Computed values

rs-ZnO doped with 8.33 cat.% Na and compensated by V_O on 4.17% of the O sites, stress-free, one quasi-random Zn44Na4O46 cell / r²SCAN+rVV10 (remark: not checked against measurements) / cell parameter a 4.274 angstrom
Pca2₁ HfO$_{2}$ with 6.25% Lu on cation sites, compensated by vacancies on 1.56% of O sites, (001) film at -2% biaxial strain, one quasi-random Hf30Lu2O63 cell, single domain, axis 1 the long one and 3 along the polarization as counted from fluorite / LDA (remark: not checked against measurements) / effective thin-film piezoelectric coefficient d$_{33}$,f (substrate-clamped, along the surface normal) -1.97 pm/V
amorphous In-Ga oxide (In:Ga = 3:1), In atom (bonded to 6 O at 2.07 to 2.39 Å), defect-free, quenched sample 8 / HSE06 on r²SCAN geometries (remark: such values missed their lab check, which had only other elements; a learned potential made the glass) / ¹¹⁵In quadrupolar coupling constant C_Q 293 MHz
rearranged form of amorphous Si3N4 with F and NH, one impact of a neutral 25 eV Br atom, incident along the normal, aimed at a point 0.1 Å from the highest Si atom, on a line that passes 0.69 Å from F 0.6 Å above the top and 0.10 Å from Si 0.8 Å below the top, slab at 0 K / r²SCAN molecular dynamics (remark: one trajectory, not a mean; a learned potential made the glass) / energy of the most energetic F recoil in the target 8.93 eV / energy of the most energetic H recoil in the target 0.66 eV
indium zinc oxide (amorphous, 1 In per 5 Zn), O atom (bonded to 4 Zn; 3.78 Å from the defect) at an O vacancy (charge 0; the missing O was bonded to 1 In and 3 Zn; nearest metals Zn at 1.6 Å, Zn at 2.1 Å, Zn at 2.3 Å, In at 2.6 Å and Zn at 3.3 Å) / LAK on r²SCAN geometries (remark: such values missed their lab check; a learned potential made the glass) / C_Q (e²qQ/h) of ¹⁷O 1.26 MHz
the reaction Ni(iPr-amd)2* + H* → Ni(iPr-amd)* + HiPr-amd* on Al-terminated Ni2Al3(10-11), HiPr-amd: N,N'-diisopropylacetamidine, iPr-amd: N,N'-diisopropylacetamidinate / RPBE//rev-vdW-DF2 (remark: the barrier may be far too high, as the path may not begin at the reactant's lowest pose) / E$_{TS}$ − E$_{IS}$, with the reactants adsorbed separately as the initial state 1.63 eV
gas-phase dissociative ionization e⁻ + Ti(OMe)4(SMe2) → Ti(OMe)4 + Me2S⁺ + 2 e⁻ / B2GP-PLYP-D3(BJ)//ωB97X-D3(BJ) (remark: not checked against measurements) / thermochemical threshold at 0 K 8.90 eV
intermediate of the gas-phase ligand exchange Ir(EtCp)(CO)2 + AlCl3 → IrCl(CO)2 + Al(EtCp)Cl2, singlet, with both the old and the new bonds / r²SCAN-D4//ωB97X-D3(BJ) (remark: not checked against measurements) / enthalpy relative to the separated reactants at 298 K -27.4 kJ/mol
an α-In2Se3-type monolayer of In2SeTe2 (Se-In-Te-In-Te from the bottom), the polar form is the one with its fourfold metal below, in a form that is polar, but stacked as AbBaC, on its own relaxed lattice / r2SCAN (remark: not checked against measurements; rough, as the gap is nearly or fully closed) / E − E$_{polar}$ 1.24 meV per 5-atom cell
HfSiO$_{4}$ (hafnium silicate) [I4$_{1}$/amd], ($\mathrm{Si_{Hf}}$ + $\mathrm{Si_{Hf}}$) complex, charge 0, atom: O with 2 Si at 1.64 to 1.69 Å, 1.7 Å from the defect / PBEsol ΔSCF on r²SCAN geometries (remark: such values missed their lab check) / ΔE$_{B}$(O 1s) relative to the perfect crystal 0.11 eV
CH$_{3}$O(a) → HCHO(a) + H(a) on HfN(100)-Hf/N / RPBE//rev-vdW-DF2 / activation energy from the adsorbed reactant 1.52 eV
K_W in a-W$_{36}$Si$_{14}$N$_{50}$, mean over sites / PBEsol on r²SCAN geometries (remark: not checked against measurements; a learned potential made the glass; the glass settled further at some sites) / substitution energy with bulk K and bulk W as reference states 1.64 eV
amorphous In-Ga-Zn oxide (In:Ga:Zn = 4:2:3), O atom (bonded to 2 Ga and 1 Zn; 2.67 Å from the defect) at an O vacancy with one H 2.8 Å away (charge -1; as H on metal; the missing O was bonded to 3 In; the metals nearest to the vacant site are In at 1.9 Å, In at 2.0 Å, In at 2.5 Å, In at 3.1 Å and In at 3.2 Å) / HSE06 on r²SCAN geometries (remark: such values missed their lab check; a learned potential made the glass; metals trap two of the electrons, and in HSE06 such forms are almost never as stable as charge +1) / C_Q (e²qQ/h) of ¹⁷O 5.75 MHz
the reaction chd* → cyclo[CH2CHCHCHCHCH]* + H* on Mo/Si-terminated tetragonal MoSi2(110), chd: 1,3-cyclohexadiene / RPBE//rev-vdW-DF2 (remark: the barrier may be too low, as DFT didn't follow the whole path) / activation energy from the adsorbed reactant 0.94 eV / E$_{a}$,app (from the gas-phase reactant) 0.57 eV
indium gallium oxide (amorphous, 2 In per 1 Ga), O atom (neighbours In at 2.00 Å (which has 5 O), In at 2.04 Å (6 O), In at 2.19 Å (6 O)), defect-free, quenched sample 8, 1 eV broadening, energy scale calibrated to ZnO's measured peak / r²SCAN with half a core hole (remark: such values missed their lab check; a learned potential made the glass) / X-ray absorption peak energy E$_{p}$ (O K edge, 5th of 5 peaks) 544.5 eV
a-In–Ga–Zn–O with cation ratio In:Ga:Zn = 3:2:1, Ga atom (bonded to 4 O at 1.84 to 1.88 Å), defect-free, quenched sample 5 / HSE06 on r²SCAN geometries (remark: such values missed their lab check; a learned potential made the glass) / C_Q(⁷¹Ga) 10.4 MHz
bixbyite indium oxide, ($\mathrm{Mo_{In}}$ + $\mathrm{V_{In}}$) complex, charge +1, spin 1/2, on the In site with 6 O at a mean 2.18 Å and the In site with 6 O at a mean 2.19 Å, about C1 symmetry, nucleus: In with 6 O at 2.11 to 2.22 Å, 2.16 Å from the atom with the most spin / DD-PBE0 on HSE06 geometries (remark: this charge is never the stable one; the isotropic part lacks core polarization) / ¹¹⁵In isotropic hyperfine constant -122 MHz / ¹¹⁵In dipolar hyperfine coupling T (A∥ = A$_{iso}$ + 2T) -1.97 MHz
HfB2 [P6/mmm], dissolved Zr, rich limits set by the pure elements or spontaneous vacancies, ignoring other compounds / PBEsol on r²SCAN geometries (remark: the same calculation in r2SCAN missed its lab check; may not be converged with the cell's size; this route is in doubt) / equilibrium E$_{a}$ for Hf-vacancy-assisted diffusion from the ground-state site, Hf-rich 11.84 eV / equilibrium activation energy for diffusion by the Hf vacancy mechanism, relative to its most stable site (B-rich limit) 8.60 eV
θ-alumina, ($\mathrm{Hf_{Al}}$ + $\mathrm{V_{O}}$) complex, charge 0, spin 1/2, on the Al site with 6 O at a mean 1.93 Å and the O site with 3 Al at a mean 1.79 Å, about Cs symmetry, nucleus: O with 3 Al at 1.74 to 1.87 Å, 3.34 Å from the atom with the most spin, mean of 2 alike / DD-PBE0 on HSE06 geometries / isotropic hyperfine parameter a for ¹⁷O -37.8 MHz / ¹⁷O anisotropic hfi parameter (A∥ − a)/2 -4.15 MHz / ¹⁷O quadrupole coupling constant 3.98 MHz / site spin magnetisation (Voronoi-cell integration) 0.034 electrons
bare GaN(10-10), surface Ga atom (bonded to 3 N, and to F of the adsorbate; 0.1 Å below the adsorbate-free surface's top heavy atom; Ga-N 1.83 to 1.93 Å, Ga-adsorbate F 1.98 Å) beside intact adsorbed WF6, coverage 1.01 per nm² / r²SCAN on r²SCAN+rVV10 geometries (remark: partly dissociated, with a bond stretched by over 18%) / Bader charge on Ga in the ground state 1.67 e / atoms-in-molecules (AIM) charge on Ga with the core vacancy present and its charge counted 2.00 e
amorphous Ga-Zn oxide (Ga:Zn = 2:1), Ga atom (bonded to 4 O; 3.25 Å from the defect) (the lower in coupling of 2 such) at an O vacancy holding two H (charge 0; as two H on metals; the missing O was bonded to 2 Ga and 1 Zn; nearest metals Ga at 2.0 Å, Zn at 2.0 Å, Ga at 2.3 Å, Ga at 3.2 Å and Ga at 3.2 Å) / LAK on r²SCAN geometries (remark: such values missed their lab check; a learned potential made the glass) / C_Q(⁷¹Ga) 6.9 MHz
Pd$_{2}$Si (palladium silicide) [P$\bar{6}$2m], $\mathrm{W_{Pd}}$, the lowest of the inequivalent sites / RPBE on r²SCAN geometries (remark: not checked against measurements) / heat of solution of tungsten (references: bulk W and bulk Pd) 2.29 eV
Ni$_{2}$Si (dinickel silicide) [Pnma], randomly distributed C interstitials, 6.2 per 100 lattice sites / r²SCAN on PBEsol geometries / DOS at E$_{F}$ 0.42 states/(eV atom)
a free-standing (001) film of 6 cation layers cut from monoclinic (P21/c) ZrO2, 2×1 cell, bare, doped with 1 Sn for Zr per 54 Å² cell, dopants in the outermost cation layer / r²SCAN+rVV10 (remark: not checked against measurements) / mean effective coordination number (ECoN) of Sn 4.8 / average length of the bonds formed by tin 2.029 angstrom / average net Bader charge per Sn atom 2.45 e / mean bond-vector change far from the dopant atoms 0.01 angstrom
2H-aluminum nitride, $\mathrm{P_{N}}$, net spin 0 μB at charge +4 and 1 μB at charge +3 / HISS (remark: it has rearranged away from the named sites; the same atoms are lower as another defect; a lower electronic state was found; an unsure charge correction; one vibration describes it poorly; such values missed their lab check) / Huang-Rhys parameter for charge state +4, from the relaxed geometry of charge state +3 29 / effective phonon energy ħΩ in charge state +4, along the +4/+3 configuration coordinate 52 meV / Huang-Rhys parameter for charge state +3, from the relaxed geometry of charge state +4 70 / effective phonon energy ħΩ in charge state +3, along the +4/+3 configuration coordinate 39 meV / 0 K emission peak width (FWHM) for capture of a CBM electron by the +4 charge state 0.54 eV
Re (rhenium) [P6$_{3}$/mmc], in tension along [2-1-10], other stresses relaxed / PBEsol (remark: in r2SCAN the structure is unstable, or nearly so, even before it's strained; the structure may change to another form before the highest stress) / true stress at 10% tensile strain 21.8 GPa / true stress at 12.5% tensile strain 22.8 GPa / true stress at 14% tensile strain 23.1 GPa / true stress at 15% tensile strain 23.0 GPa / true stress at 15.6% tensile strain 22.7 GPa / true stress at 16.2% tensile strain 22.1 GPa
near-interfacial V_O center in the SiO$_{2}$ (amorphous)/β-Ga$_{2}$O$_{3}$($\bar{2}$01) stack, 1.2 Å into the β-Ga2O3 from interface 2, total charge +1, reaction: H in the O vacancy → the vacancy + H on a nearby anion / r²SCAN + transition-state theory with a kT/h prefactor (remark: one path at one site in one model; may include a change elsewhere in the stack; not checked against measurements) / log10 of the zero-point-energy-corrected forward reaction frequency in Hz (s⁻¹) at 125 °C -13.2 / log10 of the zero-point-energy-corrected forward reaction frequency in Hz (s⁻¹) at 400 °C -2.3 / log10 of the ZPE-corrected reverse rate constant in s⁻¹ at 125 °C 8.0 / log10 of the ZPE-corrected reverse rate constant in s⁻¹ at 400 °C 10.2
aqueous reaction H5FO9Si6 (SMILES F[Si]12O[SiH]3O[SiH]4O[SiH](O3)O[SiH](O[SiH](O4)O1)O2) + H2O → H7FO10Si6 (SMILES O[SiH]1O[SiH]2O[SiH](O1)O[SiH]1O[SiH](O2)O[Si](O)(F)O1), undissociated molecules at 1 mol/L in pure water, no explicit solvent / LC-ωPBE-D3(BJ)/SMD//B3LYP-D4 (remark: checked against only a few measurements) / ΔG at 25 °C 12.7 kJ/mol
single F atom interacting with a perfect free-standing graphene monolayer / r²SCAN+rVV10 (remark: r2SCAN+rVV10 missed the one such barrier measured; bonds of the sheet break open) / energy of the membrane-crossing transition state relative to the separated atom and sheet 7.77 eV / energy at the penetration saddle point, ½ F$_{2}$ reference 8.61 eV
Nb (niobium) [Im$\bar{3}$m], substitutional Y (Nb site) at the 1/2⟨111⟩ dislocation of edge character, Burgers vector 1/2⟨111⟩, line along ⟨112⟩, glide plane (110), one defect per 8.0 Å of line / PBEsol / Y nearest-neighbour distance at the dislocation core 2.95 angstrom / Löwdin Q(Y), core site -0.14 e / distance r from the core center, most stable site 1.8 angstrom / Voronoi excess volume of its most favourable core site before segregation 12.2 %
gaseous CrO(OH)Cl2I / ωB97M-V//ωB97X-D3(BJ) (remark: the singlet is spin-contaminated, so the true gap may be twice this; hybrids probably favor this open-shell state too much) / ΔE$_{ST}$ (singlet minus triplet) 1.9 kJ/mol
AlH(CH$_{3}$)$_{2}$/Al$_{3}$Ti(110) (Al termination, CH$_{3}$ precoverage 8.6 nm⁻²), 1.4 nm² cell / RPBE//rev-vdW-DF2 (remark: the same calculation in rev-vdW-DF2 missed its lab check on clean surfaces; an adsorbed state may be short-lived; the layer has a lower arrangement that the search missed; the layer is metastable) / binding energy to the surface (negative if bound) 0.07 eV